Calculated properties

| Compound | Space group | System | Theory | Remark | Result |
|---|---|---|---|---|---|
| HBr-induced splitting of Al(OH)₂(H₂O)-NHAl(OH)₂(H₂O) (AlN model cluster) at its Al–N bond under aqueous conditions | - | 3 further explicit waters, etchant at 1 mol/L, its parts already together, direct path with no adduct | ωB97M-V/C-PCM//B3LYP-D4 | this method missed its lab check; includes the metal's uptake of water; the metal may hold too few waters; forms with a further bridge, which can be much lower, were left out | ΔGRC relative to isolated reactants (T = 25 °C) -44.0 kJ mol⁻¹; Gibbs free energy of the transition state (Al–Br formation, Al–N cleavage) relative to the separated reactants at 25 °C 13.3 kJ mol⁻¹; G(product complex) − G(separated reactants) at 25 °C -73.8 kJ mol⁻¹ |
| interstitial-type O defect in an electrode/dielectric/electrode stack of W(110) and amorphous Al₂O₃ | - | 1.5 Å from the electrode's outer plane at interface 2, 8.8×10¹³ per cm² | r2SCAN | one site in one model | d_min of the O atom (bond to Al) 1.81 Å |
| wurtzite AlN | P63mc | B on Al's site next to interstitial N, charge +3 | r2SCAN | such values missed their lab check, which had only other elements | Al 2p XPS binding energy shift from the pristine host (initial-state approximation, one atom 3.1 Å away from the defect center) 1.90 eV; initial-state chemical shift of the aluminum 2p binding energy with respect to the defect-free host, averaged over 4 atoms 3.2 Å from the defect centre (3rd of 3 environments at that distance in descending order of value) 1.37 eV; Al 2p BE shift vs. defect-free bulk in the initial-state approximation (single atom 3.2 Å from the defect centre, 2nd highest in value of 3 environments at this distance) 1.65 eV; initial-state Al 2p core-level binding energy shift relative to pristine bulk, averaged over 2 atoms at 3.2 Å from the defect center (highest value among 3 inequivalent site types at that distance) 2.09 eV; Al 2p XPS binding energy shift from the pristine host (initial-state approximation, one atom 3.3 Å away from the defect center) 1.65 eV; Al 2p XPS binding energy shift from the pristine host (initial-state approximation, one atom 3.4 Å away from the defect center) 1.42 eV |
| zinc- and hafnium-codoped wurtzite GaN, with 8.33% and 8.33% of cation sites occupied, respectively | - | stress-free, one quasi-random Ga40Zn4Hf4N48 cell | r2SCAN | not checked against measurements | low-frequency dielectric constant for E ⊥ c, clamped cell 10.19; clamped static relative permittivity along the c axis 12.50 |
| gaseous Os(OH)2 | - | name: dihydroxoosmium | ωB97M-V//ωB97X-D3(BJ) | a ground state's spin is unsure | ground-state multiplicity 3 |
| Y-doped polar orthorhombic ZrO₂ (Pca2₁) with Y on 6.25% of cation sites and charge-compensating vacancies on 1.56% of O sites | - | (001) film at +2% biaxial strain, one quasi-random Zr30Y2O63 cell, single domain, axis 1 the long one and 3 along the polarization as counted from fluorite | r2SCAN | not checked against measurements | elastic constant C11 206 GPa; elastic constant C22 341 GPa; elastic constant C33 338 GPa; elastic constant C23 105 GPa; elastic constant C13 61 GPa; elastic constant C12 59 GPa |
| electron-impact cracking of MnOF gas to MnF⁺ + O + 2e⁻ | - | - | r²SCAN-D4//ωB97X-D3(BJ) | not checked against measurements | thermodynamic threshold energy at 0 K 12.41 eV |
| a free-standing (001) film of 6 cation layers cut from polar orthorhombic (Pca21) HfO2 | - | polar axis c, at +1.5% biaxial strain, with 1 × (OH⁻ added on the positive face and H⁺ added on the negative face) per 27 Å² cell | r²SCAN+rVV10 | the same calculation in HSE06 missed its lab check; sensitive to the arrangement of H; the k-mesh can miss a band edge | bulk-referenced ionization potential of the positively polarized surface 6.93 eV; ionization energy from the bulk VBM at the negative polar surface 6.63 eV |
| D022 Al3Hf(112) with one adsorbed C atom per cell | - | 116 Å² surface cell | r2SCAN | not checked against measurements | k∥-conserving fraction of electron reflection 0.44; probability of electron reflection into another band 0.32 |
| Ti₅Si₃ | P6₃/mcm | dissolved Au, rich limits set by the pure elements or spontaneous vacancies, ignoring other compounds | optB86b-vdW on r²SCAN geometries | not checked against measurements | activation energy for interstitial diffusion at equilibrium under Ti-rich conditions, referenced to the most stable site 2.21 eV; activation energy for interstitial diffusion at equilibrium under Si-rich conditions, referenced to the most stable site 1.69 eV |
| a-InGaZnO₄ obtained at a quenching rate of 270 K ps⁻¹ | - | In atom (neighbours O at 2.05, 2.08, 2.10 and 2.24 Å; nearest metal Ga at 2.94 Å; 2.4 Å from the defect) at an O vacancy (charge +1; the missing O was bonded to 2 In and 1 Ga; nearest metals In at 1.1 Å, In at 2.4 Å, Ga at 2.9 Å, Ga at 3.3 Å and Zn at 3.7 Å) | LAK on r²SCAN geometries | not checked against measurements; a learned potential made the glass; the structure isn't a minimum in HSE06; the isotropic part lacks core polarization; this form is never the stable one in HSE06 | ¹¹⁵In Fermi contact hyperfine coupling 1071 MHz; principal hyperfine parameter Aii of ¹¹⁵In (smallest in magnitude) 1014 MHz; intermediate-magnitude principal value of the ¹¹⁵In hyperfine tensor 1016 MHz; principal value of A(¹¹⁵In) with the largest magnitude 1183 MHz |
| aqueous cleavage of the Si-O bond of Si(OH)2F-OSi(OH)3 (a cluster model of SiO2) by water (helped by NH4⁺) | - | 3 further explicit waters, etchant at 1 mol/L, associative path | PBE0-D3(BJ)/SMD//B3LYP-D4 | this method missed its lab check | ΔGRC relative to isolated reactants (T = 25 °C) -0.2 kJ mol⁻¹; Gibbs free energy of the first transition state (Si-O bond formation) relative to the separated reactants at 25 °C 42.3 kJ mol⁻¹; G(first intermediate, adduct) − G(separated reactants) at 25 °C 33.6 kJ mol⁻¹; relative free energy of the second transition structure (H transfer) at 25 °C, with the sum of the isolated reactants set to zero 53.8 kJ mol⁻¹; relative Gibbs energy of the adduct INT2 (25 °C, separated reactants as zero) 48.6 kJ mol⁻¹; G_rel of the 3rd TS (H transfer, T = 25 °C, zero at separated reactants) 55.2 kJ mol⁻¹ |
| polar orthorhombic (Pca21) Hf0.5Zr0.5O2 with Y on 6.25% of the cation sites and compensating vacancies on 1.56% of the O sites | - | (111) film at +3% biaxial strain, one quasi-random Hf15Zr15Y2O63 cell, single domain, axis 1 the long one and 3 along the polarization as counted from fluorite | LDA | not checked against measurements | elastic constant C11 295 GPa; elastic constant C22 364 GPa; elastic constant C33 365 GPa; elastic constant C23 109 GPa; elastic constant C13 85 GPa; elastic constant C12 103 GPa |
| bare Co(0001) | - | surface Co atom (bonded to 9 Co, and to Ga of the adsorbate; level with the adsorbate-free surface's top heavy atom; one of 3 alike) beside reacted GaMe3 (split into CH3Ga (on Co) and 2 × CH3 (on Co)), coverage 1.19 per nm² | PBEsol ΔSCF on r²SCAN+rVV10 geometries | its lab check passed, but had no case like this; other products may be lower; about the mean of a spin-split line | Co 2p3/2 BE shift from the substrate signal -0.16 eV |
| hydroxylated α-Al₂O₃(0001) with 15.3 bridging OH/nm² | - | reaction O-AlMe2* + H2O → O-AlMe(OH)* + CH4 (co-reactant's ligand exchange; following O-H* + AlMe3 → O-AlMe2* + CH4; the grafted Al is bonded to one O and one OH of the surface), 1.37 nm² cell | r²SCAN+rVV10 | not checked against measurements | adsorption energy prior to reaction, negative for binding -0.71 eV; net reaction energy including product desorption, from separated reactants to separated products -1.63 eV; overall reaction energy at the best site found, separated reactants to separated products -1.84 eV; E(adsorbed products) − E(separated reactants), before desorption -1.79 eV; desorption energy of the volatile product 0.15 eV |
| gaseous IrMeF⁻ | - | singlet, rearranged, anion of: fluoro(methyl)iridium | B2GP-PLYP-D3(BJ)//ωB97X-D3(BJ) | a ground state's spin is unsure | E(triplet) − E(singlet) 0.39 eV |
| bare Cu(111) | - | reaction PhPO3H2 → C6H6O3P* + H* (by C-H scission; PhPO3H2 = phenylphosphonic acid), 0.88 nm² cell | r²SCAN+rVV10 | - | C–H separation at the saddle point for the bond that breaks 1.76 Å; lower bound on the saddle-point imaginary frequency 1117 1/cm |
| loss of one H atom from adsorbed SiH₂I₂ to the surface, forming SiHI₂* and H*, on Si-terminated TaSi₂(101̄2) | - | - | RPBE//rev-vdW-DF2 | it probably has a faster way to split; no saddle was found on the path; the top lies below the separated reactants or products | peak energy of the proposed reaction pathway with respect to the adsorbed reactant -0.13 eV; maximum energy along the proposed reaction path, relative to the gas-phase reactant -0.07 eV |
| isolated neutral Rb–Au atom pair | - | lowest electronic state found, spin-unrestricted | scalar-relativistic MP2 | unlike r2SCAN's | 2M_S at R = 0.6 Å 0.00; 2M_S at R = 0.7 Å 0.00 |
| amorphous ternary oxide containing indium and zinc in a mole ratio of 1 to 5 | - | O atom (neighbours Zn at 1.94 Å (which has 4 O), Zn at 1.95 Å (4 O), Zn at 1.97 Å (3 O), Zn at 2.01 Å (3 O); 2.65 Å from the defect) at an O vacancy (charge 0; the missing O was bonded to 4 Zn; nearest metals Zn at 1.5 Å, Zn at 1.8 Å, Zn at 2.0 Å, Zn at 2.4 Å and Zn at 3.2 Å) | HSE06 ΔSCF on r²SCAN geometries | not checked against measurements; a learned potential made the glass | O 1s core-level shift (CLS) from the mean O binding energy in the pristine film 0.12 eV |
| Y-doped polar orthorhombic Hf₀.₅Zr₀.₅O₂ (Pca2₁) with Y on 6.25% of cation sites and charge-compensating vacancies on 1.56% of O sites | - | stress-free, one quasi-random Hf15Zr15Y2O63 cell, single domain, axis 1 the long one and 3 along the polarization as counted from fluorite | r2SCAN | not checked against measurements | e33 -1.25 C/m2; e31 -1.53 C/m2; e32 -1.55 C/m2; e15 -0.24 C/m2; e24 0.64 C/m2 |
| H interstitial in an amorphous Ga-Zn mixed oxide (Ga:Zn = 1:2 by moles of metal) | - | mean over sites | r2SCAN | a learned potential made the glass; not checked against measurements | lowest single-hop barrier, charge +1, proton hopping to another O 0.60 eV |
| gas-phase dissociative electron attachment e⁻ + GaH2(OEt) → GaH(OEt) + H⁻ | - | - | B2GP-PLYP-D3(BJ)//ωB97X-D3(BJ) | not checked against measurements | thermodynamic threshold energy at 0 K 2.79 eV |
| a-TiO₂ with a surface OH coverage of 4.1 per nm² | - | reaction C4H10O3P* + H2O → BuPO3H2 + OH* at a full inhibitor layer of butylphosphonic acid (bound by BuPO3H2 + OH* → PC4H10O3* + H2O; 3.4 per nm²), 1.46 nm² cell | optB88-vdW//r²SCAN+rVV10 | r2SCAN+rVV10 missed its lab check on layers' densities and losses; one patch of a glass that a learned potential made | E(adsorbed products) − E(separated reactants) 1.12 eV; net reaction energy with reactants and products at infinite separation 1.75 eV; ΔE_des (gaseous product) 0.63 eV |